Relaxed structures from a DFT study of interstitial C at the threading edge (a-type) dislocation in SiC (P63mc)

They can include metastable forms and reference structures, such as a clean host or a free molecule. Learned potentials proposed many of the starting structures, and made any amorphous part.

The defect in the dipole's cell (C241Si240), relaxed in r2SCAN:
481
Lattice="13.9724 -16.1839 0.0157 16.7774 16.1839 -0.0009 0 0 10.0766" pbc="T T T"
Si 19.747 -5.709 0.014
Si 3.009 -3.279 0.005
Si 8.896 -3.333 0.01
Si 11.842 -3.198 0.011
Si 14.884 -3.141 0.014
Si 18.017 -3.038 0.02
Si 9.935 -0.52 0.01
Si 12.945 -0.442 0.013
Si 15.997 -0.382 0.031
Si 4.057 2.115 0.01
Si 7.647 2.108 0.024
Si 10.843 2.249 0.007
Si 13.925 2.31 0.008
Si 16.921 2.372 0.009
Si 9.007 4.929 0.003
Si 12.126 5.004 0.002
Si 15.184 5.04 0.004
Si 4.803 -0.777 0.077
Si 7.105 -0.801 0.112
Si 19.12 -0.258 0.107
C 5.953 -3.482 1.849
C 14.86 -13.964 1.895
C 10.436 -11.254 1.882
C 13.503 -11.273 1.894
C 16.636 -11.302 1.906
C 8.994 -8.607 1.88
C 12.037 -8.607 1.89
C 15.117 -8.583 1.9
C 18.237 -8.542 1.907
C 21.332 -8.508 1.91
C 7.479 -6.021 1.875
C 10.495 -5.969 1.887
C 13.522 -5.905 1.897
C 16.609 -5.835 1.903
C 19.76 -5.677 1.914
C 22.889 -5.697 1.906
C 8.896 -3.366 1.886
C 3.023 -3.276 1.886
C 11.838 -3.225 1.9
C 14.866 -3.165 1.905
C 24.64 -3.072 1.895
C 17.988 -3.042 1.915
C 21.387 -2.79 1.908
C 7.28 -0.755 1.94
C 4.671 -0.688 1.926
C 1.844 -0.496 1.872
C 10.015 -0.541 1.888
C 12.94 -0.454 1.897
C 15.925 -0.396 1.912
C 26.584 -0.414 1.889
C 29.615 -0.446 1.891
C 23.571 -0.321 1.881
C 18.86 -0.15 1.918
C 4.118 2.1 1.895
C 7.507 2.066 1.907
C 10.769 2.223 1.898
C 13.869 2.301 1.892
C 25.526 2.308 1.866
C 28.536 2.251 1.884
C 16.843 2.396 1.882
C 19.765 2.505 1.874
C 22.599 2.453 1.862
C 5.823 4.832 1.894
C 8.975 4.905 1.903
C 12.098 4.985 1.895
C 15.157 5.033 1.889
C 24.192 5.006 1.873
C 18.17 5.074 1.881
C 21.185 5.105 1.874
C 22.721 7.629 1.874
C 10.464 7.698 1.894
C 13.565 7.699 1.888
C 16.618 7.7 1.884
C 19.654 7.671 1.878
C 21.199 10.201 1.873
C 18.181 10.316 1.882
C 12.062 10.391 1.885
C 15.145 10.367 1.884
C 16.826 13.023 1.884
C 13.779 13.058 1.883
Si 13.231 -14.861 2.52
Si 11.931 -12.162 2.518
Si 15.028 -12.179 2.52
Si 10.501 -9.496 2.52
Si 13.568 -9.492 2.524
Si 16.675 -9.48 2.525
Si 19.791 -9.486 2.526
Si 8.995 -6.871 2.521
Si 5.945 -6.837 2.519
Si 12.024 -6.84 2.524
Si 15.09 -6.78 2.527
Si 18.213 -6.682 2.529
Si 21.321 -6.634 2.529
Si 4.448 -4.263 2.514
Si 7.449 -4.304 2.515
Si 10.41 -4.216 2.523
Si 13.397 -4.119 2.528
Si 16.491 -4.026 2.533
Si 26.15 -4.008 2.526
Si 19.704 -3.77 2.54
Si 22.96 -3.844 2.526
Si 5.968 -1.782 2.511
Si 8.713 -1.618 2.523
Si 3.192 -1.513 2.532
Si 11.549 -1.437 2.526
Si 14.522 -1.375 2.53
Si 28.038 -1.35 2.522
Si 24.979 -1.306 2.508
Si 17.606 -1.25 2.541
Si 21.828 -0.881 2.48
Si 5.732 0.966 2.469
Si 9.282 1.186 2.508
Si 2.386 1.254 2.502
Si 12.429 1.323 2.52
Si 15.46 1.386 2.525
Si 23.98 1.449 2.492
Si 26.954 1.355 2.514
Si 18.375 1.511 2.513
Si 21.157 1.453 2.46
Si 4.218 3.922 2.499
Si 7.422 3.908 2.502
Si 10.589 4.029 2.514
Si 13.677 4.091 2.52
Si 16.696 4.147 2.52
Si 25.66 4.07 2.51
Si 19.698 4.227 2.514
Si 22.653 4.179 2.507
Si 8.925 6.746 2.516
Si 24.229 6.742 2.515
Si 12.03 6.79 2.518
Si 15.101 6.803 2.52
Si 18.136 6.813 2.519
Si 21.182 6.819 2.519
Si 19.667 9.396 2.519
Si 10.472 9.527 2.514
Si 13.59 9.482 2.516
Si 16.645 9.455 2.519
Si 15.267 12.138 2.515
Si 18.272 12.066 2.519
Si 17.078 14.799 2.512
C 5.952 -1.871 4.328
C 13.272 -14.867 4.421
C 11.948 -12.171 4.414
C 15.044 -12.184 4.421
C 10.506 -9.508 4.411
C 13.574 -9.499 4.419
C 16.68 -9.484 4.428
C 19.793 -9.501 4.435
C 8.994 -6.888 4.405
C 12.022 -6.854 4.416
C 5.942 -6.848 4.4
C 15.086 -6.788 4.427
C 18.214 -6.692 4.436
C 21.323 -6.648 4.437
C 4.442 -4.292 4.387
C 7.45 -4.336 4.391
C 10.406 -4.245 4.407
C 13.376 -4.136 4.423
C 16.473 -4.036 4.437
C 26.166 -4.01 4.428
C 22.957 -3.855 4.44
C 19.712 -3.783 4.446
C 8.743 -1.698 4.403
C 3.234 -1.536 4.405
C 11.512 -1.466 4.42
C 14.484 -1.398 4.426
C 28.075 -1.362 4.417
C 17.566 -1.278 4.438
C 24.993 -1.31 4.405
C 5.666 1.052 4.415
C 9.253 1.182 4.426
C 2.419 1.257 4.414
C 12.373 1.31 4.426
C 26.989 1.345 4.41
C 15.4 1.371 4.427
C 24.002 1.428 4.389
C 18.304 1.549 4.422
C 21.086 1.452 4.425
C 4.22 3.93 4.41
C 7.411 3.88 4.416
C 10.573 4.016 4.418
C 13.655 4.077 4.42
C 16.673 4.142 4.417
C 22.643 4.15 4.39
C 25.669 4.054 4.405
C 19.678 4.239 4.394
C 8.919 6.73 4.419
C 24.226 6.727 4.402
C 12.023 6.781 4.418
C 15.093 6.796 4.414
C 18.127 6.811 4.405
C 21.179 6.811 4.398
C 19.664 9.384 4.398
C 10.472 9.519 4.42
C 13.594 9.477 4.414
C 16.649 9.45 4.407
C 15.289 12.13 4.407
C 18.289 12.055 4.399
C 17.124 14.782 4.408
C 21.752 -0.996 4.461
C 20.757 0.042 4.702
Si 14.888 -13.97 5.043
Si 10.445 -11.265 5.038
Si 13.516 -11.281 5.04
Si 16.642 -11.308 5.039
Si 8.992 -8.621 5.039
Si 12.038 -8.617 5.042
Si 15.117 -8.589 5.044
Si 18.236 -8.555 5.046
Si 21.331 -8.525 5.047
Si 7.475 -6.041 5.041
Si 10.489 -5.988 5.043
Si 13.511 -5.915 5.046
Si 16.6 -5.84 5.05
Si 19.754 -5.703 5.047
Si 22.895 -5.716 5.047
Si 5.949 -3.528 5.046
Si 8.887 -3.424 5.049
Si 3.048 -3.291 5.033
Si 11.809 -3.243 5.045
Si 14.833 -3.172 5.05
Si 24.658 -3.067 5.047
Si 4.787 -0.706 5
Si 29.67 -0.455 5.049
Si 26.622 -0.421 5.038
Si 23.577 -0.3 5.014
Si 7.498 2.023 5.039
Si 4.117 2.113 5.02
Si 10.744 2.213 5.043
Si 28.565 2.24 5.04
Si 13.833 2.282 5.05
Si 25.542 2.293 5.037
Si 22.601 2.408 5.021
Si 19.693 2.531 5.042
Si 5.822 4.818 5.031
Si 8.966 4.879 5.029
Si 12.086 4.97 5.037
Si 15.142 5.022 5.043
Si 24.188 4.986 5.033
Si 18.149 5.074 5.041
Si 21.178 5.09 5.033
Si 22.717 7.618 5.037
Si 10.463 7.683 5.034
Si 13.563 7.692 5.038
Si 16.616 7.695 5.038
Si 19.652 7.662 5.037
Si 21.197 10.186 5.038
Si 18.19 10.308 5.035
Si 12.071 10.388 5.035
Si 15.157 10.362 5.035
Si 16.857 13.014 5.034
Si 13.81 13.053 5.03
Si 17.962 -3.035 5.06
Si 21.381 -2.875 5.054
Si 7.259 -1.02 5.098
Si 9.95 -0.56 5.067
Si 1.92 -0.506 5.054
Si 12.887 -0.471 5.054
Si 15.889 -0.4 5.056
Si 18.853 -0.111 5.074
Si 16.8 2.381 5.064
C 14.874 -13.965 6.938
C 10.44 -11.252 6.923
C 13.507 -11.27 6.93
C 16.632 -11.3 6.934
C 9 -8.591 6.919
C 12.037 -8.599 6.928
C 15.115 -8.582 6.937
C 18.235 -8.559 6.945
C 21.332 -8.525 6.947
C 7.481 -6.007 6.915
C 10.488 -5.953 6.925
C 13.514 -5.898 6.935
C 16.606 -5.841 6.946
C 19.748 -5.714 6.948
C 22.877 -5.704 6.948
C 5.95 -3.504 6.907
C 8.863 -3.353 6.915
C 3.041 -3.287 6.903
C 11.804 -3.22 6.929
C 14.845 -3.164 6.941
C 24.611 -3.056 6.941
C 5.128 -0.786 6.875
C 6.766 -0.808 6.89
C 2.042 -0.511 6.936
C 9.792 -0.546 6.944
C 12.848 -0.463 6.94
C 29.691 -0.453 6.936
C 15.875 -0.409 6.941
C 26.615 -0.42 6.926
C 23.561 -0.334 6.893
C 4.113 2.118 6.924
C 7.581 2.098 6.937
C 10.785 2.236 6.938
C 28.551 2.247 6.928
C 13.863 2.296 6.94
C 25.525 2.299 6.919
C 16.853 2.357 6.947
C 22.617 2.513 6.882
C 19.743 2.555 6.906
C 5.831 4.811 6.932
C 8.99 4.914 6.925
C 12.104 4.993 6.93
C 15.161 5.029 6.931
C 24.2 5.035 6.91
C 18.162 5.098 6.92
C 21.182 5.152 6.899
C 10.466 7.7 6.93
C 13.567 7.706 6.928
C 16.617 7.714 6.921
C 19.649 7.694 6.912
C 22.723 7.656 6.913
C 21.196 10.212 6.911
C 18.185 10.327 6.915
C 12.058 10.403 6.928
C 15.151 10.379 6.923
C 16.853 13.027 6.917
C 13.789 13.064 6.919
C 17.982 -3.064 6.955
C 21.305 -2.831 6.954
C 18.86 -0.302 6.952
Si 4.577 -2.497 7.545
Si 24.124 3.305 7.548
Si 15.39 13.958 7.55
Si 16.529 -13.104 7.567
Si 13.365 -13.047 7.562
Si 11.991 -10.37 7.56
Si 15.085 -10.384 7.563
Si 18.23 -10.417 7.566
Si 8.96 -10.327 7.557
Si 7.486 -7.722 7.56
Si 10.516 -7.709 7.562
Si 13.563 -7.688 7.564
Si 16.658 -7.66 7.567
Si 19.774 -7.587 7.568
Si 22.874 -7.564 7.569
Si 5.954 -5.188 7.562
Si 8.957 -5.099 7.567
Si 11.959 -5.005 7.564
Si 15.013 -4.96 7.568
Si 18.122 -4.871 7.57
Si 24.495 -4.854 7.565
Si 21.305 -4.739 7.57
Si 7.337 -2.547 7.57
Si 10.237 -2.329 7.566
Si 13.242 -2.253 7.567
Si 16.308 -2.189 7.574
Si 26.269 -2.191 7.562
Si 23.083 -2.076 7.56
Si 19.465 -2.039 7.584
Si 3.76 0.343 7.565
Si 8.08 0.341 7.587
Si 0.571 0.447 7.556
Si 11.22 0.456 7.573
Si 14.274 0.514 7.575
Si 25.176 0.538 7.553
Si 28.224 0.48 7.562
Si 17.265 0.585 7.598
Si 22.322 0.822 7.55
Si 20.08 0.867 7.579
Si 5.842 2.937 7.569
Si 9.121 3.102 7.56
Si 12.271 3.198 7.565
Si 27.081 3.171 7.558
Si 15.312 3.253 7.574
Si 18.248 3.366 7.572
Si 21.189 3.459 7.553
Si 7.387 5.792 7.554
Si 10.517 5.875 7.556
Si 13.613 5.919 7.56
Si 22.713 5.942 7.557
Si 16.644 5.961 7.562
Si 19.659 5.978 7.56
Si 21.189 8.5 7.558
Si 12.023 8.604 7.555
Si 15.102 8.607 7.557
Si 18.145 8.582 7.557
Si 19.729 11.151 7.555
Si 13.641 11.285 7.552
Si 16.709 11.257 7.554
Si 18.428 13.898 7.553
C 8.951 -10.319 9.44
C 7.489 -7.706 9.44
C 5.959 -5.157 9.434
C 8.974 -5.081 9.449
C 4.52 -2.482 9.427
C 7.394 -2.504 9.436
C 3.571 0.372 9.433
C 8.275 0.382 9.444
C 25.058 0.55 9.443
C 22.047 0.831 9.439
C 27.048 3.183 9.442
C 24.098 3.31 9.421
C 18.299 3.372 9.441
C 21.203 3.505 9.418
C 16.66 5.967 9.447
C 19.666 5.996 9.438
C 22.719 5.96 9.433
C 21.194 8.513 9.439
C 15.102 8.615 9.45
C 18.143 8.59 9.444
C 19.715 11.158 9.444
C 13.625 11.293 9.448
C 16.693 11.268 9.448
C 18.377 13.912 9.444
C 15.343 13.967 9.445
C 14.445 -15.723 9.455
C 16.5 -13.094 9.47
C 13.33 -13.037 9.457
C 11.979 -10.361 9.452
C 15.074 -10.377 9.464
C 18.23 -10.415 9.473
C 10.518 -7.7 9.45
C 13.565 -7.677 9.461
C 16.662 -7.654 9.468
C 19.774 -7.575 9.476
C 22.875 -7.556 9.475
C 11.975 -4.988 9.459
C 15.032 -4.946 9.466
C 18.137 -4.861 9.473
C 24.483 -4.849 9.464
C 21.31 -4.736 9.481
C 10.288 -2.303 9.455
C 13.295 -2.235 9.464
C 16.366 -2.176 9.475
C 26.224 -2.184 9.461
C 23.042 -2.075 9.462
C 19.554 -2.049 9.5
C 11.329 0.481 9.454
C 14.369 0.535 9.464
C 28.144 0.49 9.453
C 17.416 0.613 9.469
C 20.405 0.864 9.454
C 5.845 2.899 9.467
C 9.152 3.121 9.468
C 12.311 3.217 9.462
C 15.356 3.273 9.455
C 7.388 5.798 9.462
C 10.528 5.888 9.461
C 13.628 5.931 9.455
C 12.022 8.612 9.453
Si 14.827 -13.958 10.082
Si 13.489 -11.262 10.08
Si 16.617 -11.294 10.085
Si 10.424 -11.24 10.075
Si 8.994 -8.581 10.078
Si 12.034 -8.59 10.08
Si 15.111 -8.573 10.083
Si 18.233 -8.552 10.085
Si 21.331 -8.516 10.088
Si 7.481 -5.984 10.08
Si 10.497 -5.942 10.082
Si 13.525 -5.884 10.084
Si 16.616 -5.827 10.085
Si 22.88 -5.705 10.083
Si 5.95 -3.439 10.063
Si 24.588 -3.047 10.077
Si 21.31 -2.861 10.08
Si 1.912 -0.498 10.066
Si 26.528 -0.405 10.078
Si 29.612 -0.442 10.082
Si 23.393 -0.297 10.084
Si 25.48 2.314 10.064
Si 28.505 2.256 10.075
Si 19.819 2.543 10.081
Si 22.573 2.515 10.069
Si 5.831 4.812 10.071
Si 24.187 5.039 10.072
Si 18.187 5.101 10.081
Si 21.188 5.171 10.081
Si 10.474 7.707 10.073
Si 13.573 7.713 10.075
Si 16.623 7.717 10.077
Si 19.654 7.708 10.078
Si 22.726 7.668 10.076
Si 21.201 10.233 10.077
Si 18.176 10.332 10.076
Si 12.051 10.41 10.069
Si 15.141 10.386 10.073
Si 16.818 13.039 10.075
Si 13.759 13.075 10.07

The defect in the dipole's cell (C241Si240, net moment 2 μB), relaxed in r2SCAN:
481
Lattice="13.9724 -16.1839 0.0157 16.7774 16.1839 -0.0009 0 0 10.0766" pbc="T T T"
Si 3.012 -3.269 0.006
Si 8.908 -3.335 0.008
Si 24.576 -3.054 0.014
Si 9.951 -0.527 0.006
Si 26.497 -0.406 0.018
Si 29.595 -0.44 0.013
Si 23.332 -0.298 0.044
Si 4.046 2.111 0.009
Si 7.646 2.097 0.021
Si 25.454 2.31 0.013
Si 24.181 5.048 0.008
Si 21.183 5.193 0.012
Si 16.813 13.047 0.001
Si 13.746 13.079 -0.001
Si 4.813 -0.771 0.076
Si 7.12 -0.806 0.112
C 14.841 -13.965 1.901
C 10.421 -11.257 1.893
C 13.493 -11.276 1.899
C 16.626 -11.31 1.908
C 8.995 -8.601 1.885
C 12.037 -8.609 1.893
C 15.118 -8.587 1.9
C 18.234 -8.564 1.906
C 21.333 -8.543 1.908
C 7.486 -6.012 1.877
C 10.507 -5.969 1.887
C 13.534 -5.905 1.894
C 16.624 -5.841 1.898
C 22.907 -5.771 1.906
C 19.763 -5.732 1.911
C 5.963 -3.471 1.85
C 8.916 -3.373 1.883
C 3.028 -3.262 1.888
C 11.86 -3.228 1.894
C 14.896 -3.164 1.894
C 24.62 -3.087 1.909
C 18.036 -3.048 1.9
C 21.411 -2.987 1.906
C 7.315 -0.769 1.933
C 4.686 -0.676 1.927
C 10.044 -0.551 1.885
C 1.841 -0.492 1.876
C 12.98 -0.458 1.887
C 15.997 -0.386 1.887
C 26.536 -0.418 1.904
C 29.594 -0.444 1.9
C 23.44 -0.339 1.92
C 18.965 -0.099 1.877
C 4.099 2.102 1.897
C 7.497 2.055 1.903
C 10.768 2.21 1.891
C 28.508 2.249 1.896
C 13.869 2.3 1.878
C 25.476 2.296 1.891
C 16.812 2.428 1.85
C 22.558 2.463 1.872
C 19.694 2.626 1.856
C 5.816 4.816 1.893
C 8.974 4.884 1.9
C 12.097 4.973 1.889
C 15.145 5.049 1.878
C 24.183 5.017 1.883
C 18.141 5.132 1.874
C 21.178 5.137 1.882
C 22.724 7.647 1.879
C 10.47 7.668 1.892
C 13.559 7.702 1.886
C 16.605 7.729 1.882
C 19.651 7.696 1.88
C 21.203 10.217 1.875
C 18.179 10.334 1.884
C 12.057 10.385 1.889
C 15.138 10.381 1.886
C 16.821 13.033 1.888
C 13.767 13.062 1.889
C 20.406 -0.071 2.256
Si 13.206 -14.86 2.529
Si 11.915 -12.164 2.528
Si 15.015 -12.183 2.525
Si 10.497 -9.497 2.526
Si 13.565 -9.495 2.527
Si 16.67 -9.492 2.526
Si 19.789 -9.509 2.525
Si 9.001 -6.865 2.524
Si 5.949 -6.822 2.523
Si 12.033 -6.841 2.524
Si 15.099 -6.784 2.524
Si 18.218 -6.713 2.526
Si 21.331 -6.683 2.53
Si 7.459 -4.297 2.515
Si 4.454 -4.248 2.515
Si 10.428 -4.219 2.521
Si 13.419 -4.119 2.522
Si 16.521 -4.031 2.523
Si 22.973 -3.95 2.535
Si 26.142 -4.009 2.534
Si 19.746 -3.856 2.539
Si 5.989 -1.769 2.51
Si 8.74 -1.631 2.519
Si 3.198 -1.5 2.534
Si 11.58 -1.442 2.518
Si 14.57 -1.374 2.51
Si 17.658 -1.257 2.502
Si 24.911 -1.303 2.535
Si 28.006 -1.346 2.533
Si 5.695 0.989 2.474
Si 9.276 1.167 2.503
Si 2.366 1.258 2.506
Si 12.432 1.318 2.509
Si 15.458 1.397 2.506
Si 23.905 1.431 2.534
Si 26.915 1.353 2.531
Si 18.339 1.613 2.48
Si 4.205 3.918 2.502
Si 7.416 3.894 2.5
Si 10.588 4.016 2.508
Si 13.675 4.093 2.51
Si 25.639 4.064 2.526
Si 16.683 4.186 2.506
Si 22.643 4.199 2.525
Si 19.663 4.308 2.52
Si 8.928 6.721 2.515
Si 12.034 6.777 2.515
Si 15.096 6.82 2.515
Si 21.182 6.847 2.525
Si 24.228 6.753 2.524
Si 18.122 6.857 2.519
Si 19.668 9.418 2.522
Si 10.484 9.487 2.516
Si 13.587 9.487 2.517
Si 16.639 9.479 2.52
Si 18.272 12.083 2.522
Si 15.26 12.151 2.519
Si 17.067 14.807 2.517
Si 21.786 -1.214 2.593
Si 21.054 1.659 2.579
C 5.964 -1.859 4.327
C 13.257 -14.865 4.428
C 11.94 -12.171 4.423
C 15.034 -12.186 4.425
C 10.506 -9.505 4.417
C 13.574 -9.501 4.422
C 16.677 -9.493 4.428
C 19.792 -9.521 4.434
C 9.004 -6.877 4.407
C 12.032 -6.852 4.416
C 5.946 -6.832 4.403
C 15.096 -6.79 4.424
C 18.219 -6.715 4.433
C 21.33 -6.689 4.437
C 4.448 -4.277 4.388
C 7.459 -4.328 4.391
C 10.424 -4.244 4.404
C 13.398 -4.134 4.417
C 16.503 -4.036 4.427
C 22.985 -3.953 4.45
C 26.167 -4.017 4.436
C 19.739 -3.833 4.446
C 8.764 -1.707 4.4
C 3.24 -1.523 4.409
C 11.537 -1.47 4.412
C 14.519 -1.399 4.406
C 28.064 -1.358 4.428
C 17.627 -1.287 4.389
C 21.983 -1.274 4.427
C 24.985 -1.312 4.428
C 5.649 1.063 4.417
C 9.255 1.171 4.421
C 2.406 1.261 4.417
C 12.381 1.306 4.415
C 26.973 1.345 4.425
C 15.407 1.381 4.407
C 23.975 1.419 4.422
C 18.306 1.587 4.387
C 21.118 1.678 4.406
C 4.21 3.926 4.411
C 7.408 3.867 4.414
C 10.575 4.005 4.413
C 13.658 4.076 4.411
C 25.661 4.056 4.42
C 16.67 4.165 4.404
C 22.661 4.201 4.406
C 19.657 4.288 4.4
C 8.922 6.707 4.418
C 12.03 6.766 4.415
C 15.093 6.807 4.41
C 18.119 6.844 4.403
C 21.178 6.839 4.402
C 24.233 6.751 4.41
C 19.665 9.406 4.4
C 10.488 9.479 4.422
C 13.596 9.477 4.415
C 16.647 9.47 4.407
C 15.286 12.14 4.411
C 18.29 12.072 4.401
C 17.12 14.791 4.413
Si 14.873 -13.971 5.048
Si 10.437 -11.265 5.048
Si 13.508 -11.283 5.045
Si 16.633 -11.314 5.041
Si 8.998 -8.609 5.045
Si 12.04 -8.618 5.045
Si 15.119 -8.594 5.044
Si 18.236 -8.574 5.045
Si 21.332 -8.552 5.047
Si 7.482 -6.032 5.043
Si 10.5 -5.986 5.044
Si 13.523 -5.917 5.043
Si 16.615 -5.849 5.044
Si 19.766 -5.738 5.046
Si 5.958 -3.519 5.045
Si 8.903 -3.428 5.048
Si 3.052 -3.278 5.035
Si 11.828 -3.245 5.041
Si 14.861 -3.177 5.039
Si 18.014 -3.061 5.044
Si 4.798 -0.696 5.002
Si 12.906 -0.47 5.043
Si 15.895 -0.379 5.036
Si 23.519 -0.335 5.045
Si 7.489 2.013 5.038
Si 4.102 2.115 5.023
Si 10.744 2.206 5.036
Si 13.832 2.287 5.037
Si 16.792 2.413 5.045
Si 19.717 2.563 5.046
Si 5.816 4.805 5.03
Si 8.965 4.863 5.026
Si 12.087 4.963 5.032
Si 15.138 5.036 5.035
Si 24.195 5.012 5.046
Si 18.142 5.111 5.04
Si 21.177 5.115 5.035
Si 22.719 7.635 5.042
Si 10.47 7.658 5.033
Si 13.562 7.694 5.035
Si 16.61 7.718 5.038
Si 19.65 7.685 5.039
Si 21.2 10.202 5.04
Si 18.189 10.326 5.037
Si 12.071 10.38 5.037
Si 15.153 10.374 5.037
Si 16.854 13.024 5.037
Si 13.803 13.057 5.036
Si 22.912 -5.772 5.054
Si 24.652 -3.081 5.052
Si 21.433 -2.944 5.081
Si 7.281 -1.031 5.099
Si 9.967 -0.566 5.061
Si 1.917 -0.501 5.057
Si 29.658 -0.453 5.055
Si 26.602 -0.424 5.05
Si 18.783 -0.055 5.063
Si 28.547 2.239 5.05
Si 25.518 2.285 5.053
Si 22.601 2.451 5.056
C 14.863 -13.966 6.943
C 13.502 -11.271 6.936
C 16.625 -11.307 6.937
C 10.436 -11.25 6.934
C 9.005 -8.582 6.925
C 12.04 -8.599 6.932
C 15.117 -8.586 6.937
C 18.234 -8.576 6.944
C 21.333 -8.55 6.946
C 7.487 -6 6.917
C 10.498 -5.95 6.925
C 13.525 -5.898 6.933
C 16.618 -5.846 6.941
C 19.755 -5.743 6.946
C 5.957 -3.498 6.907
C 8.875 -3.353 6.914
C 3.044 -3.277 6.905
C 11.82 -3.221 6.924
C 14.867 -3.164 6.93
C 18.011 -3.065 6.94
C 5.137 -0.782 6.875
C 6.777 -0.809 6.888
C 9.81 -0.552 6.938
C 2.038 -0.507 6.94
C 12.873 -0.467 6.928
C 15.913 -0.408 6.916
C 26.601 -0.419 6.942
C 29.68 -0.45 6.943
C 18.941 -0.295 6.886
C 23.556 -0.337 6.925
C 4.105 2.116 6.927
C 7.582 2.089 6.936
C 10.791 2.228 6.931
C 28.539 2.247 6.939
C 13.87 2.296 6.927
C 25.515 2.3 6.94
C 16.857 2.376 6.925
C 22.628 2.545 6.913
C 19.731 2.592 6.905
C 5.828 4.797 6.932
C 8.992 4.899 6.922
C 12.106 4.985 6.924
C 15.159 5.04 6.921
C 18.152 5.127 6.917
C 24.203 5.052 6.925
C 21.179 5.175 6.904
C 10.469 7.681 6.929
C 13.565 7.708 6.926
C 16.611 7.732 6.92
C 19.646 7.713 6.914
C 22.724 7.67 6.918
C 21.198 10.225 6.913
C 18.183 10.341 6.916
C 12.055 10.397 6.931
C 15.146 10.388 6.924
C 16.849 13.035 6.92
C 13.781 13.067 6.926
C 22.883 -5.74 6.954
C 24.601 -3.066 6.95
C 21.315 -2.882 6.974
Si 4.583 -2.491 7.546
Si 20.116 0.912 7.542
Si 16.518 -13.11 7.57
Si 13.353 -13.05 7.57
Si 11.987 -10.371 7.567
Si 15.08 -10.39 7.565
Si 18.226 -10.431 7.567
Si 8.961 -10.317 7.568
Si 7.489 -7.714 7.564
Si 10.521 -7.706 7.565
Si 13.567 -7.691 7.564
Si 16.662 -7.67 7.564
Si 19.777 -7.612 7.567
Si 22.877 -7.59 7.571
Si 5.959 -5.182 7.564
Si 8.965 -5.099 7.567
Si 11.97 -5.007 7.562
Si 15.027 -4.965 7.561
Si 18.139 -4.885 7.562
Si 24.49 -4.865 7.57
Si 21.314 -4.78 7.575
Si 7.347 -2.548 7.569
Si 10.25 -2.333 7.563
Si 13.261 -2.257 7.558
Si 16.337 -2.197 7.555
Si 26.256 -2.191 7.571
Si 19.522 -2.067 7.553
Si 23.08 -2.08 7.577
Si 3.759 0.342 7.566
Si 8.092 0.337 7.585
Si 0.561 0.446 7.561
Si 11.234 0.452 7.566
Si 14.292 0.518 7.56
Si 25.157 0.535 7.578
Si 28.208 0.479 7.573
Si 17.288 0.612 7.556
Si 22.331 0.844 7.553
Si 5.836 2.927 7.569
Si 9.121 3.091 7.556
Si 12.272 3.194 7.556
Si 27.068 3.17 7.572
Si 15.309 3.267 7.558
Si 24.126 3.322 7.573
Si 18.245 3.4 7.562
Si 21.192 3.482 7.557
Si 7.386 5.773 7.552
Si 10.517 5.861 7.553
Si 13.609 5.923 7.554
Si 16.637 5.983 7.558
Si 19.657 5.998 7.56
Si 22.714 5.956 7.565
Si 21.189 8.513 7.561
Si 12.019 8.599 7.555
Si 15.095 8.619 7.557
Si 18.142 8.598 7.557
Si 19.73 11.162 7.557
Si 13.634 11.289 7.556
Si 16.705 11.267 7.556
Si 18.426 13.904 7.556
Si 15.382 13.962 7.555
C 7.492 -7.698 9.444
C 5.964 -5.15 9.435
C 8.983 -5.081 9.449
C 4.527 -2.476 9.429
C 7.405 -2.506 9.434
C 3.57 0.37 9.435
C 8.291 0.376 9.441
C 11.347 0.474 9.448
C 14.389 0.534 9.45
C 17.429 0.62 9.432
C 22.028 0.849 9.438
C 20.397 0.904 9.43
C 15.349 3.284 9.437
C 24.087 3.321 9.445
C 18.282 3.402 9.425
C 21.195 3.53 9.422
C 13.62 5.934 9.448
C 16.647 5.988 9.441
C 19.66 6.016 9.439
C 22.717 5.975 9.441
C 21.194 8.525 9.442
C 15.092 8.626 9.448
C 18.138 8.606 9.445
C 19.716 11.169 9.446
C 16.687 11.276 9.45
C 18.376 13.916 9.447
C 14.435 -15.725 9.461
C 16.489 -13.1 9.473
C 13.315 -13.039 9.464
C 11.973 -10.362 9.459
C 15.069 -10.381 9.467
C 18.226 -10.431 9.473
C 8.948 -10.312 9.45
C 10.522 -7.698 9.453
C 13.568 -7.68 9.461
C 16.666 -7.662 9.467
C 19.775 -7.602 9.473
C 22.876 -7.587 9.473
C 11.986 -4.989 9.457
C 15.045 -4.95 9.46
C 18.152 -4.871 9.466
C 24.476 -4.86 9.471
C 21.314 -4.782 9.477
C 10.302 -2.308 9.451
C 13.313 -2.239 9.455
C 16.387 -2.179 9.458
C 26.208 -2.186 9.471
C 23.025 -2.089 9.481
C 19.573 -2.049 9.48
C 25.025 0.547 9.471
C 28.124 0.488 9.465
C 5.84 2.886 9.466
C 9.154 3.108 9.464
C 12.313 3.21 9.453
C 27.029 3.182 9.458
C 7.387 5.775 9.46
C 10.528 5.872 9.457
C 12.016 8.606 9.453
C 13.615 11.297 9.452
C 15.334 13.969 9.45
Si 14.811 -13.962 10.088
Si 13.48 -11.265 10.086
Si 16.608 -11.302 10.087
Si 10.413 -11.242 10.086
Si 8.995 -8.576 10.083
Si 12.033 -8.592 10.083
Si 15.112 -8.579 10.083
Si 18.233 -8.572 10.084
Si 21.333 -8.543 10.086
Si 7.486 -5.978 10.082
Si 10.505 -5.943 10.082
Si 13.535 -5.887 10.08
Si 16.627 -5.835 10.079
Si 19.756 -5.743 10.087
Si 22.886 -5.743 10.085
Si 5.958 -3.434 10.065
Si 11.857 -3.202 10.082
Si 14.902 -3.147 10.077
Si 18.044 -3.048 10.077
Si 21.332 -2.919 10.087
Si 1.907 -0.496 10.069
Si 12.963 -0.447 10.078
Si 16.016 -0.384 10.074
Si 19.124 -0.237 10.071
Si 10.845 2.241 10.077
Si 13.925 2.313 10.07
Si 28.484 2.254 10.087
Si 16.914 2.398 10.054
Si 22.554 2.525 10.083
Si 19.804 2.584 10.075
Si 5.827 4.796 10.07
Si 9.006 4.912 10.076
Si 12.125 4.998 10.073
Si 15.177 5.055 10.07
Si 18.176 5.131 10.076
Si 10.475 7.688 10.072
Si 13.567 7.718 10.073
Si 16.615 7.737 10.076
Si 19.651 7.726 10.08
Si 22.727 7.68 10.081
Si 21.203 10.245 10.079
Si 18.173 10.346 10.078
Si 12.046 10.406 10.073
Si 15.134 10.397 10.075
